Computed values

MgCd2S3 (space group Immm, orthorhombic), (001) surface, 11.3 Å thick layer by HSE → ionization potential 5.88 eV
antifluorite K2Po, (111) surface, 4.8 Å thick layer by GGA-PBEsol → ionization potential 3.43 eV
WMoS2Te2 (space group P2/m, monoclinic), free-standing 2D crystal, layer count 1 by optB88-vdW (remark: doubtful) → ionization potential 4.49 eV
Pd3V2S8 (space group P-3m1, trigonal), free-standing 2D crystal, 3-layer slab by sX-LDA → ionization potential 7.44 eV